Calculated properties

Task: estimate the r2SCAN+rVV10 result for K2Sb4Zn (I-42d, #122).
Answer: net moment 0.00 μB per atom

Task: estimate the r2SCAN+rVV10 result for Be2KSb2 (I4/mmm, #139).
Answer: energy of formation -0.20 eV per atom

Task: estimate the GGA-PBEsol result for Sc2Zr3S7 (P-1).
Answer: calculated band gap 0.00 eV

Q: What does r²SCAN give for BaFO3Ta (Cmc2_1, #36)?
A: The calculated band gap is 4.22 eV.

Q: What does r²SCAN give for CaB2C4 (Amm2)?
A: The volume is 11.3 Å³ per atom.

Task: estimate the r2SCAN+rVV10 result for GaInS3 (P3m1, #156).
Answer: density 4.25 g/cm³ and cohesive energy 3.76 eV/atom

Q: What does r2SCAN, for the best-conducting or the mean polarisation give for BiKTl2 (Fm-3m, #225) (remark: above a zero of ε1 at 0.37 eV that is too damped to count)?
A: The energy of the lowest plasmon for the best-conducting or the mean polarisation is 10.96 eV.

Q: What does HSE give for Ba2O6TeTi (Fm-3m, #225)?
A: The calculated least direct gap is 2.45 eV, the density is 6.42 g/cm³ and the energy above competing phases is 164 meV/atom.

Task: estimate the r2SCAN+rVV10 result for As2KLiPd (Cmcm, #63).
Answer: static permittivity 22.4

Q: What does r²SCAN give for Al2Cu2La (I4/mmm, #139)?
A: The resistivity at 300 K of a square wire 8 nm wide in r2SCAN is 28.0 μΩ cm.

Task: estimate the r²SCAN result for ordered Cu2Se0.5S0.5 (C222_1, #20).
Answer: net moment 0.00 μB per atom

Q: What does r²SCAN give for P3Pd9Si2Sr (P6_3/mmc, #194)?
A: The energy of formation is -0.63 eV per atom.

Q: What does r2SCAN's bands fitted to HSE06's (with spin-orbit coupling) give for Cl2GeY2 (R-3m, #166) (temperature: 600, bands: hse06, doping: 20)?
A: The band gap of the bands used, in HSE06 with spin-orbit coupling, negative for an overlap is 0.45 eV.

Q: What does r²SCAN give for Zr2ZnGa5 (I4/mmm)?
A: The energy of formation is -0.51 eV per atom.

Q: What does r²SCAN give for Cl2CuIn (I-4m2, #119)?
A: The energy of formation is -0.76 eV per atom.

Q: What does r2SCAN+rVV10 give for BiAsTeSe2 (R3m)?
A: The energy of formation is -0.16 eV per atom.

Q: What does r²SCAN give for chalcopyrite As2BeSi (I-42d, #122) (temperature: 300)?
A: The lattice thermal conductivity along c at 300 K by the Boltzmann equation in r2SCAN is 125.09 W/(m K).

Task: estimate the HSE result for AgI (P3m1).
Answer: calculated band gap 2.22 eV
As measured, AgI (cubic) has a band gap of 2.8 eV.

Task: estimate the r²SCAN result for Sc2B3 (R-3m).
Answer: net moment 0.00 μB per atom

Q: What does r²SCAN give for As4Cu2Ge2Si (I-4m2, #119)?
A: The density is 5.27 g/cm³, the energy above competing phases is 58 meV/atom, the cohesive energy is 3.54 eV/atom and the states at Fermi level is 0.38 per eV per atom.

Q: What does r²SCAN give for BaCdLa2O5 (I4/mcm, #140)?
A: The density is 6.83 g/cm³, the energy above competing phases is 52 meV/atom and the cohesive energy is 5.70 eV/atom.

Task: estimate the r2SCAN, for the best-conducting or the mean polarisation result for CaMg7B2 (P3m1).
Answer: energy of the lowest plasmon for the best-conducting or the mean polarisation 7.45 eV

Task: estimate the r²SCAN result for AcTaO4 (Cmc21).
Answer: static permittivity 67.4

Task: estimate the PBEsol with the coupling to phonons result for Pt2Ra3 (R-3m, #166).
Answer: Sommerfeld coefficient γ 5.05 mJ/(mol K²)